We ran PET-OMat-S (machine-learned potential) on a neutral gallium vacancy (site 1 of 2) in InGa2Al4P7 in No. 44 (28-atom cell, from the pure elements) and found that its defect formation energy is 2.88 eV.
We ran PET-OMAD-S (machine-learned potential) on Sc2Pd2Ag in No. 127 (remark: without LO-TO splitting) and found that its top zone-centre optical mode is 267 cm^-1.